DFT results

## Mo3Rh (space group Fm-3m)
BEEF-vdW results
lowest optical phonon at the zone centre (negative if imaginary): -105.8 cm⁻¹

## AgCuNiSnTe4 (space group I-4)
r²SCAN results
lowest optical phonon at the zone centre (negative if imaginary): 47.22 cm⁻¹

## Fe2PtPd (space group P4/mmm)
SevenNet-0 (machine-learned potential) results
lowest optical phonon at the zone centre (negative if imaginary): 77.50 cm⁻¹

## SrRuO3 (space group I4/mcm), +1% biaxial strain in the (110) plane
PBEsol results
lowest optical phonon at the zone centre (negative if imaginary): -74.96 cm⁻¹

## SnTaS3Se (space group P3m1)
rVV10 results
lowest optical phonon at the zone centre (negative if imaginary): 24.64 cm⁻¹

## MgCd2PbSSe3 (space group Pm), in the MgCd2HgSSe3 lattice
PET-OMAD-S (machine-learned potential) results
lowest optical phonon at the zone centre (negative if imaginary): 24.58 cm⁻¹

## Ca2Sn (space group Fm-3m), on the lattice of Ca2Ge
r²SCAN results
lowest optical phonon at the zone centre (negative if imaginary): 185.7 cm⁻¹

## CaOCl (space group C2/m)
MACE-MPA-0+D3(BJ) (machine-learned potential) results
lowest optical phonon at the zone centre (negative if imaginary): 105.9 cm⁻¹